Computed values

With ωB97X-V, we obtain for the reactant complex of the gas-phase protolysis Ni(acac)2 + HCOOH → Ni(HCOO)(acac) + Hacac (triplet; Hacac: acetylacetone (enol), acac: acetylacetonate) a H-O bond distance (bond that forms during the reaction) of 1.52 Å and a bond order (Mayer) of the H–O bond formed on going from reactants to products of 0.17.